DFT results

| compound | space group | case | method | remark | surface energy σ [J/m2] |
|---|---|---|---|---|---|
| AlNi4Ca(201) slab | Cmmm | no spin | DFT-PBEsol | - | 1.8 |
| Ti3HfBa4O12(112) slab | I4mm | - | DFT-r2SCAN | - | 1.1 |
| Lu7TlGe4O20(110) slab | P-1 | - | DFT-r2SCAN | - | 1.0 |
| La3AlC | Pm-3m | (100) surface | r2SCAN+rVV10 | - | 0.9 |
| Zr2CuN2S2(0001) slab | R3m | - | DFT-r2SCAN | - | 0.7 |
| Ca2Y3Ge3 | P63/mcm | (10-11) surface | DFT-PBEsol | perhaps lowered by a distortion | 1.1 |
| kappa-phase Mo4Zr9O3(21-30) slab | - | - | DFT-r2SCAN | - | 2.1 |
| BeZnSn2As4 | I-4 | (114) surface | DFT-r2SCAN | - | 0.8 |
| AlMnI3(2-1-13) slab | R-3 | - | r2SCAN+U+rVV10 | perhaps lowered by a distortion | 0.2 |
| SnAl3Au2(0001) slab | R-3m | - | DFT-r2SCAN | - | 0.3 |
| IrBa2O4(11-1) slab | C2/c | - | DFT-r2SCAN | - | 0.8 |
| Au3Mg(114) slab | I4/mmm | - | DFT-r2SCAN | - | 0.9 |